Computed values

Crystal	Space group	System	Functional	Remark	Computed band gap [eV]
Sc2CrN3	I4/mmm	-	HSE06	not the ground state; doubtful	0.70
In4PAsSb2	P3m1	-	HSE06	-	0.00
LiGaC	F-43m	with the lattice vectors of LiAlC	TM	-	0.85
MgCu4Sn	F-43m	-	AM05	-	0.00
half-Heusler YNiBi	-	-	HSE06	doubtful: the run may have ended in a false, metastable or unconverged electronic or spin state	0.31
CsRbIn2Cl6	Cm	-	HSE06	-	4.22
SnHgSe2	R3m	-	HSE06	-	0.63
MgCdSSe	P3m1	(0001) biaxial strain, ε = -0.5%	PBEsol	-	1.35